According to r2SCAN+rVV10, the reaction N-SiH(NMe2)2* + NH2 → N-SiH(NH2)(NMe2)* + NMe2 (ligand's substitution by a radical; following N-H* + SiH(NMe2)3 → N-SiH(NMe2)2* + HNMe2; the grafted Si is bonded to one NH of the surface) on β-Si3N4(0001) bearing 6.0 NH2 groups and 6.0 NH groups per nm² (in-plane supercell area 1.50 nm²) has a length of the new Si-N bond in the product of 1.71 Å.